At the LDA level, Cu2C3S3 (space group P-1) shows a calculated electronic band gap of 0.00 eV.

According to MS2, Hf2GeSiO8 (space group I-4, no. 82) (remark: doubtful) has a directional harmonic mean hole mass ⟨1/mh*⟩⁻¹ of 1.453 mₑ.

At the r²SCAN level, Au2Ca2AsSb (space group P3m1, no. 156) (+3% biaxial strain in the (0001) plane, other dimensions held) shows an average nearest-neighbor distance of 2.895 angstrom, a minimum first-shell distance around Sb of 2.709 angstrom and a longest Sb bond length in the first coordination shell of 2.709 angstrom.

According to rev-vdW-DF2, Ga3AlTeSe3 (space group P3m1) (+0.5% biaxial strain in the (0001) plane) has a calculated lowest direct bandgap of 0.304 eV.

According to MACE-MPA-0 (machine-learned potential), In5TlCu2P4S4 (space group I-42m, no. 121) (remark: without LO-TO splitting) has a highest Γ-point phonon frequency of 314 cm^-1.

According to GGA-PBEsol, ZnZrF6 (zinc hexafluorozirconate) (space group R-3, no. 148) has a crystallographic density Dx of 3.489 g cm⁻³, an average nearest-neighbor distance of 2.003 angstrom, a lattice parameter along the a axis of 5.660 angstrom, a lattice parameter c of 13.93 angstrom and an average distance from the Zn site to its 6 nearest neighbors of 2.019 angstrom.

According to MACE-MPA-0 (machine-learned potential), AlSc3Te6 (space group R-3, no. 148) has a V/N of 29.7 A^3/atom.

At the GGA-PBEsol level, CaNi2As2 (space group P4/nmm) (-4.5% biaxial strain in the (001) plane) shows a V/N of 15.3 A^3/atom.

According to HSE, Al2InP2Sb (space group Imm2, no. 44) has a calculated lowest direct bandgap of 1.266 eV.

According to SevenNet-0 (machine-learned potential), Pd6RuMn2 (space group Fmmm, no. 69) has a V/N of 14.2 A^3/atom.

According to HSE, Bi2UO6 (space group P-3m1, no. 164) (+1.5% biaxial strain in the (0001) plane, other dimensions held) has a calculated lowest direct bandgap of 3.234 eV.

According to HSE, AlTl2MgCa (space group I-4m2, no. 119) has a calculated electronic band gap of 0.00 eV.

According to GGA-PBEsol, PtNi2Co2Fe (space group Cm, no. 8) has a magnetic moment of 1.26 μB/atom.

At the r²SCAN level, Pt3Rh3IrFe2 (space group Cm, no. 8) (remark: not the ground state) shows a DOS within ~0.2 eV of EF of 1.032 states/eV per atom, a spin polarization near EF of 0.36 % and a maximum local spin moment of 3.304 μB.

According to PET-OMat-S (machine-learned potential), Bi6AgCo (space group R-3, no. 148) (on the lattice of CoAgSn6) has a bulk modulus B0 of 97 GPa.

According to r²SCAN, La4AsPTe2 (space group Pmm2, no. 25) has a V/N of 31.5 A^3/atom.